Computed values

Q: What does DFT-PBEsol give for a rhombohedral Cd4BeSSe4(11-20) slab (space group R3m, #160) (8.2 Å thick film)?
A: The ionisation energy is 5.8 eV.

Task: estimate the DFT-PBEsol result for the (11-20) surface of In3AlAs4 (space group P3m1) (6.3 Å film).
Answer: ionisation energy 5.3 eV

Q: What does DFT (LDA) give for a monoclinic CdSbP(100) slab (space group C2, #5) (8.8 Å thick film)?
A: The ionisation energy is 5.1 eV.

Q: What does DFT-PBEsol give for a cubic AlTlFr2F6(110) slab (space group Fm-3m, #225) (9.6 Å thick film)?
A: The ionisation energy is 6.6 eV.

Q: What does hybrid DFT (HSE06) give for the (100) surface of BaSrRu2O6 (space group I-42m) (11.1 Å film) (remark: doubtful)?
A: The ionisation energy is 4.9 eV.

Q: What does DFT (r2SCAN) give for the (100) surface of Hg5S2Te3 (space group I-4m2) (4.4 Å film) (remark: doubtful: the cells may differ in a second way, such as a distortion that only some of them made, so their differences needn't come from the stated change)?
A: The ionisation energy is 5.2 eV.

Q: What does DFT (r2SCAN) give for the (100) surface of MgHg2Zn2Te5 (space group I-4m2) (8.9 Å film)?
A: The ionisation energy is 5.3 eV.

Q: What does hybrid DFT (HSE06) give for a cubic CrSc2H6(111) slab (space group Fm-3m, #225) (7.5 Å thick film)?
A: The ionisation energy is 3.5 eV.